Calculated properties

At the r2SCAN level, amorphous indium gallium oxide (1:1 In:Ga) with one O replaced by N (on O site, pre-defect bond distances to Ga/In/In = 1.83/2.09/2.10 Å) (remark: a learned potential made the glass; not checked against measurements, and a related check on crystals missed; a single hole may be bound too weakly; one site in one model; includes a lasting rearrangement of the glass; the holes would rather be in the valence band) shows a trap depth Ec − Et (+1/0) of 1.61 eV and a trap level Et − Ev (+1/0) of -0.19 eV.